{"formula": "Ag2ZnGeS3Te", "sg": "Cm, no. 8", "xc": "r2SCAN meta-GGA", "mean distance from the Ge site to its 4 nearest neighbours [Å]": 2.337}
{"formula": "Zn2GeSeS3", "sg": "Cm", "xc": "HSE06 hybrid DFT", "mean distance from the Ge site to its 4 nearest neighbours [Å]": 2.257}
{"formula": "Ge3CO8", "sg": "C2, no. 5", "xc": "DFT (PBEsol)", "mean distance from the Ge site to its 4 nearest neighbours [Å]": 1.766}
{"formula": "Pt3GeSi2", "sg": "Cm", "xc": "r2SCAN meta-GGA", "mean distance from the Ge site to its 4 nearest neighbours [Å]": 2.623}
{"formula": "Y2GeSi2", "sg": "Immm", "xc": "r2SCAN meta-GGA", "remark": "doubtful: two programs disagree under PBEsol", "mean distance from the Ge site to its 4 nearest neighbours [Å]": 2.754}
{"formula": "Cu2GeO2", "sg": "C2/c, no. 15", "xc": "r2SCAN meta-GGA", "mean distance from the Ge site to its 4 nearest neighbours [Å]": 2.082}
{"formula": "AlIn3Ge2S2", "sg": "C2", "xc": "HSE06 hybrid DFT", "mean distance from the Ge site to its 4 nearest neighbours [Å]": 2.561}
{"formula": "GeHfO3", "sg": "P2_1/m, no. 11", "xc": "r2SCAN meta-GGA", "mean distance from the Ge site to its 4 nearest neighbours [Å]": 2.091}
{"formula": "MgCu2GeSeTe3", "sg": "Cm", "xc": "r2SCAN meta-GGA", "mean distance from the Ge site to its 4 nearest neighbours [Å]": 2.580}
{"formula": "BaBeGeO4", "sg": "Cm, no. 8", "xc": "HSE06 hybrid DFT", "mean distance from the Ge site to its 4 nearest neighbours [Å]": 1.743}
{"formula": "ordered K0.5Na0.5MgGe2O5F", "sg": "C2/m, no. 12", "xc": "r2SCAN meta-GGA", "mean distance from the Ge site to its 4 nearest neighbours [Å]": 1.754}
{"formula": "ordered BeGeP1.5Sb0.5", "sg": "C2, no. 5", "xc": "r2SCAN meta-GGA", "mean distance from the Ge site to its 4 nearest neighbours [Å]": 2.409}
{"formula": "ordered Ge0.125Si0.875", "sg": "Cm, no. 8", "xc": "r2SCAN meta-GGA", "mean distance from the Ge site to its 4 nearest neighbours [Å]": 2.393}